{"compound": "WAlO4", "space_group": "Cmmm", "system": "-4.5% uniaxial strain along [001]", "method": "PBEsol", "remark": "without LO-TO splitting", "ω_max(Γ) [cm⁻¹]": 881}
{"compound": "Ba4MgTe5", "space_group": "I4/mmm", "method": "vdW-DF2", "effective mass of electrons [m₀]": 0.27}
{"compound": "L12 AlCu3", "system": "at 3 GPa", "method": "HSE06", "volume [Å³ per atom]": 12}
{"compound": "LiAlS2 (lithium aluminum sulfide)", "space_group": "R-3m, rhombohedral", "method": "HSE06", "density [g/cm^3]": 2.588, "mean nearest-neighbor separation [angstrom]": 2.462, "lattice constant a [angstrom]": 3.476, "length of lattice vector c [angstrom]": 18.03, "mean Al-site bond distance (CN = 6) [angstrom]": 2.414}